Computed values

formula  system  method  remark  result
Si substituting for W at the (211) twin boundary in C11b WSi2  substituting on the most compressed W site, one antisite atom per 0.85 nm²  DFT-r2SCAN  not checked against measurements  ΔE_seg from a substitutional site in bulk WSi2 (negative = attractive) -0.96 eV
Ni substituting for Si at the coincidence interface of tetragonal WSi2(110) with Ti-terminated TiN(111)  one solute atom per 0.71 nm², matched at 4:9 surface cells, rotated by 0.2°, TiN strained by 1.2% and 0.4%  DFT-r2SCAN  not checked against measurements; an idealized interface, with no sites tried inside the TiN  E_seg at the most stable segregation site, relative to a substitutional site in bulk WSi2 (negative if bound) -0.42 eV